Mn substituting for Sc at the coincidence interface of Al3Sc(111) with Ta-terminated WC-type TaN(0001), 0.87 nm² of interface per solute atom, surface cell ratio 1:4, relative rotation 0°, residual TaN strain -1.6% / -1.6% / r²SCAN (remark: not checked against measurements; an idealized interface, with no sites tried inside the TaN; the host has moments that may be an artifact; the conductor would break within itself first) / free-surface segregation energy from a substitutional site in bulk Al3Sc (negative if bound) (solute on the Al3Sc fracture surface) -0.54 eV